{"compound": "Hf₂ZrRh", "space_group": "P4/mmm, no. 123", "system": "neutral native Zr interstitial, cell size N_atoms = 32", "method": "HSE06", "N(E) within ~0.4 eV of E_F [states/eV per atom]": 0.725}
{"compound": "SnSi5CGe5", "space_group": "Pmm2", "system": "neutral Sn vacancy, 48-atom cell", "method": "LDA", "N(E) within ~0.4 eV of E_F [states/eV per atom]": 0.128}
{"compound": "MoPtNi4", "space_group": "F-43m", "system": "Co substituting for Ni, 1 in 16", "method": "r2SCAN", "N(E) within ~0.4 eV of E_F [states/eV per atom]": 0.944}
{"compound": "BiGaSnTe", "space_group": "R3m, no. 160", "system": "neutral Bi vacancy defect, cell size N_atoms = 28", "method": "HSE06+D3(BJ)", "N(E) within ~0.4 eV of E_F [states/eV per atom]": 0.146}
{"compound": "Ta₂Pt₃S₂Se₈", "space_group": "P1̄, no. 2", "method": "r2SCAN+D3(BJ)", "N(E) within ~0.4 eV of E_F [states/eV per atom]": 0.285}
{"compound": "NbPtGe", "space_group": "Pnma, no. 62", "method": "MS-B86bl", "N(E) within ~0.4 eV of E_F [states/eV per atom]": 0.562}
{"compound": "LaZnRhGe₂", "space_group": "I4̄m2, no. 119", "system": "neutral Ge vacancy defect, cell size N_atoms = 25", "method": "HSE06", "N(E) within ~0.4 eV of E_F [states/eV per atom]": 0.436}
{"compound": "LuAlC", "space_group": "P2₁/m, no. 11", "method": "r2SCAN", "N(E) within ~0.4 eV of E_F [states/eV per atom]": 0.120, "G_H [GPa]": 93.93, "modulus of elasticity (Hill average) [GPa]": 221.0, "VRH Poisson's ratio": 0.176, "longitudinal sound velocity v_l (polycrystalline) [km s⁻¹]": 5.562, "S-wave velocity of the polycrystalline material [km s⁻¹]": 3.487}